DFT (r2SCAN) run on a-Al0.54K0.3B0.08Si0.08Ox (remark: a learned potential made the glass) finished: static dielectric constant ε0 = 6.49
DFT (r2SCAN) run on a-S0.43Ge0.25Se0.24Si0.08 (remark: a learned potential made the glass) finished: static dielectric constant ε0 = 6.43